SrZrO3 perovskite (2 N_O + 1 O vacancy per 8 f.u.) (lowest-energy config. found, stress = 0, SG P1, pseudocubic a ≤ b ≤ c) was studied in DFT (PBEsol) (remark: the same calculation in r2SCAN+rVV10 missed its lab check; the cell is polar, so this may be a frozen ferroelectric's response), where its soft-mode frequency (E ∥ a) equals 220 cm⁻¹, its soft-mode wavenumber along b equals 97 cm⁻¹, its soft phonon frequency for polarization along c equals 38 cm⁻¹, its soft-mode fraction of the ionic dielectric constant along a equals 0.16, its soft-mode share of the b-axis lattice permittivity equals 0.13 and its ratio of the soft-mode dielectric strength to the ionic permittivity along c equals 0.17.
a superlattice of alternating (001) layers of perovskite SrTiO3 and SrHfO3 (2:2 layering, zero stress, Pmc21, pc axes labelled a ≤ b) was studied in r²SCAN+rVV10 (remark: this method missed its lab check; the cell is polar, so this may be a frozen ferroelectric's response; omits the quantum motion that keeps real SrTiO3 non-polar), where its soft-mode frequency (E ∥ a) equals 171 cm⁻¹, its soft-mode wavenumber along b equals 171 cm⁻¹, its soft phonon frequency for polarization along c equals 191 cm⁻¹, its soft-mode fraction of the ionic dielectric constant along a equals 0.10, its soft-mode share of the b-axis lattice permittivity equals 0.10 and its ratio of the soft-mode dielectric strength to the ionic permittivity along c equals 0.39.
Within r²SCAN+rVV10, SrZrO3 perovskite with combined La_Sr and K_Sr substitution (1 and 1 per 8 f.u.) (unstressed, most stable arrangement identified, Pm space group, pseudo-cubic notation with a ≤ b ≤ c) (remark: this method missed its lab check; the cell is polar, so this may be a frozen ferroelectric's response) is found to have a soft-mode frequency (E ∥ a) of 118 cm⁻¹, a soft-mode wavenumber along b of 220 cm⁻¹, a soft phonon frequency for polarization along c of 217 cm⁻¹, a soft-mode fraction of the ionic dielectric constant along a of 0.17, a soft-mode share of the b-axis lattice permittivity of 0.17 and a ratio of the soft-mode dielectric strength to the ionic permittivity along c of 0.19.
Within r²SCAN+rVV10, a perovskite (SrHfO3)_8 cell with 1 Sr missing and W occupying 1 of the Hf positions (lowest-energy config. found, stress = 0, SG P1, pseudocubic a ≤ b ≤ c) (remark: this method missed its lab check; the cell is polar, so this may be a frozen ferroelectric's response) is found to have a soft-mode frequency (E ∥ a) of 67 cm⁻¹, a soft-mode wavenumber along b of 218 cm⁻¹, a soft phonon frequency for polarization along c of 245 cm⁻¹, a soft-mode fraction of the ionic dielectric constant along a of 0.14, a soft-mode share of the b-axis lattice permittivity of 0.09 and a ratio of the soft-mode dielectric strength to the ionic permittivity along c of 0.07.
Within r²SCAN+rVV10, rock-salt MgO with 4 Ga for Mg and 2 Mg vacancies in 16 formula units (lowest arrangement found, stress-free, space group C2/m, pseudocubic axes a ≤ b ≤ c) (remark: this method missed its lab check) is found to have a soft-mode frequency (E ∥ a) of 337 cm⁻¹, a soft-mode wavenumber along b of 366 cm⁻¹, a soft phonon frequency for polarization along c of 151 cm⁻¹, a soft-mode fraction of the ionic dielectric constant along a of 0.21, a soft-mode share of the b-axis lattice permittivity of 0.15 and a ratio of the soft-mode dielectric strength to the ionic permittivity along c of 0.48.
(Zn, La) co-substituted perovskite CaTiO3 (1 Zn on Ti sites and 2 La on Ca sites per 8 formula units) (lowest-energy config. found, stress = 0, SG P1, pseudocubic a ≤ b ≤ c) was studied in r²SCAN+rVV10 (remark: this method missed its lab check; the perovskite cell's tilts and polarity may come from its cation order; the cell is polar, so this may be a frozen ferroelectric's response), where its soft-mode frequency (E ∥ a) equals 82 cm⁻¹, its soft-mode wavenumber along b equals 106 cm⁻¹, its soft phonon frequency for polarization along c equals 87 cm⁻¹, its soft-mode fraction of the ionic dielectric constant along a equals 0.38, its soft-mode share of the b-axis lattice permittivity equals 0.12 and its ratio of the soft-mode dielectric strength to the ionic permittivity along c equals 0.13.
SrHfO3 perovskite (2 N_O + 1 O vacancy per 8 f.u.) (lowest-energy config. found, stress = 0, SG P1, pseudocubic a ≤ b ≤ c) was studied in DFT-LDA (remark: the same calculation in r2SCAN+rVV10 missed its lab check), where its soft-mode frequency (E ∥ a) equals 250 cm⁻¹.
a cell of 16 BaO formula units in the NaCl structure with 1 Ca substituting for Ba (SG R3m, σij = 0, pseudocubic a ≤ b ≤ c) was studied in DFT (PBEsol) (remark: the same calculation in r2SCAN+rVV10 missed its lab check; the cell is polar, so this may be a frozen ferroelectric's response), where its soft-mode frequency (E ∥ a) equals 96 cm⁻¹, its soft-mode wavenumber along b equals 96 cm⁻¹, its soft phonon frequency for polarization along c equals 96 cm⁻¹, its soft-mode fraction of the ionic dielectric constant along a equals 0.49, its soft-mode share of the b-axis lattice permittivity equals 0.49 and its ratio of the soft-mode dielectric strength to the ionic permittivity along c equals 0.49.
a cell of 16 CaO formula units in the NaCl structure with 4 Ba substituting for Ca (one special quasirandom structure, stress-free, space group P1, pseudo-cubic axes ordered a ≤ b ≤ c) was studied in DFT-LDA (remark: the same calculation in r2SCAN+rVV10 missed its lab check), where its soft-mode frequency (E ∥ a) equals 173 cm⁻¹, its soft-mode wavenumber along b equals 127 cm⁻¹, its soft phonon frequency for polarization along c equals 141 cm⁻¹, its soft-mode fraction of the ionic dielectric constant along a equals 0.19, its soft-mode share of the b-axis lattice permittivity equals 0.10 and its ratio of the soft-mode dielectric strength to the ionic permittivity along c equals 0.12.
Within DFT-LDA, Ruddlesden-Popper Sr5Ti4O13 supercell of 2 formula units with 2 Al for Ti and 1 O vacancy (lowest-energy configuration found, zero stress, SG C2, ideal RP-cell axes a ≤ b) (remark: the same calculation in r2SCAN+rVV10 missed its lab check) is found to have a soft-mode frequency (E ∥ a) of 104 cm⁻¹, a soft-mode wavenumber along b of 102 cm⁻¹, a soft phonon frequency for polarization along c of 180 cm⁻¹, a soft-mode fraction of the ionic dielectric constant along a of 0.16, a soft-mode share of the b-axis lattice permittivity of 0.20 and a ratio of the soft-mode dielectric strength to the ionic permittivity along c of 0.28.
Within DFT-LDA, rutile-phase TiO2 containing 1 La and 1 P in place of Ti atoms per 16 formula units (most stable configuration found, cell and ions fully relaxed, P1 symmetry, ideal rutile axes (a ≤ b)) (remark: the same calculation in r2SCAN+rVV10 missed its lab check; the rutile cell is partly reconstructed; the rutile cell can't hold a distortion that may lower it; the cell is polar, so this may be a frozen ferroelectric's response; undoped rutile TiO2 comes out much too soft) is found to have a soft-mode frequency (E ∥ a) of 49 cm⁻¹, a soft-mode wavenumber along b of 49 cm⁻¹, a soft phonon frequency for polarization along c of 82 cm⁻¹, a soft-mode fraction of the ionic dielectric constant along a of 0.11, a soft-mode share of the b-axis lattice permittivity of 0.14 and a ratio of the soft-mode dielectric strength to the ionic permittivity along c of 0.22.
Within DFT-LDA, a perovskite (CaTiO3)_8 cell with 1 O missing and In occupying 2 of the Ti positions (lowest-energy config. found, stress = 0, SG P1, pseudocubic a ≤ b ≤ c) (remark: the same calculation in r2SCAN+rVV10 missed its lab check; the cell is polar, so this may be a frozen ferroelectric's response) is found to have a soft-mode frequency (E ∥ a) of 103 cm⁻¹, a soft-mode wavenumber along b of 109 cm⁻¹, a soft phonon frequency for polarization along c of 67 cm⁻¹, a soft-mode fraction of the ionic dielectric constant along a of 0.11, a soft-mode share of the b-axis lattice permittivity of 0.27 and a ratio of the soft-mode dielectric strength to the ionic permittivity along c of 0.18.
a perovskite (BaTiO3)_8 cell with 1 O missing and Er occupying 2 of the Ti positions (lowest-energy config. found, stress = 0, SG P1, pseudocubic a ≤ b ≤ c) was studied in DFT-LDA (remark: the same calculation in r2SCAN+rVV10 missed its lab check), where its soft-mode frequency (E ∥ a) equals 166 cm⁻¹, its soft-mode wavenumber along b equals 165 cm⁻¹, its soft phonon frequency for polarization along c equals 162 cm⁻¹, its soft-mode fraction of the ionic dielectric constant along a equals 0.22, its soft-mode share of the b-axis lattice permittivity equals 0.20 and its ratio of the soft-mode dielectric strength to the ionic permittivity along c equals 0.15.
an anatase TiO2 supercell of 16 formula units with 2 In and 1 W substituting for Ti (minimum-energy configuration among those examined, symmetry C2, at zero applied stress, ideal anatase axes ordered a ≤ b) was studied in DFT-LDA (remark: the same calculation in r2SCAN+rVV10 missed its lab check; the cell is polar, so this may be a frozen ferroelectric's response), where its soft-mode frequency (E ∥ a) equals 45 cm⁻¹, its soft-mode wavenumber along b equals 45 cm⁻¹, its soft phonon frequency for polarization along c equals 334 cm⁻¹, its soft-mode fraction of the ionic dielectric constant along a equals 0.16, its soft-mode share of the b-axis lattice permittivity equals 0.16 and its ratio of the soft-mode dielectric strength to the ionic permittivity along c equals 0.24.
Within DFT-LDA, a superlattice of alternating (111) layers of perovskite CaTiO3 and CaZrO3 (2/2 period, free-standing, monoclinic Pc, apc ≤ bpc ≤ cpc) (remark: the same calculation in r2SCAN+rVV10 missed its lab check) is found to have a soft-mode frequency (E ∥ a) of 99 cm⁻¹, a soft-mode wavenumber along b of 129 cm⁻¹, a soft phonon frequency for polarization along c of 129 cm⁻¹, a soft-mode fraction of the ionic dielectric constant along a of 0.24, a soft-mode share of the b-axis lattice permittivity of 0.15 and a ratio of the soft-mode dielectric strength to the ionic permittivity along c of 0.15.
perovskite KNbO3 ((111) film at 0% biaxial strain, space group R3m, pseudocubic axes a ≤ b ≤ c) was studied in DFT-LDA (remark: the same calculation in r2SCAN+rVV10 missed its lab check; functionals give different space groups; the cell is polar, so this may be a frozen ferroelectric's response; r2SCAN+rVV10 missed a lab check of how strain shifts anatase's soft mode), where its soft-mode frequency (E ∥ a) equals 150 cm⁻¹, its soft-mode wavenumber along b equals 150 cm⁻¹, its soft phonon frequency for polarization along c equals 150 cm⁻¹, its soft-mode fraction of the ionic dielectric constant along a equals 0.82, its soft-mode share of the b-axis lattice permittivity equals 0.14 and its ratio of the soft-mode dielectric strength to the ionic permittivity along c equals 0.14.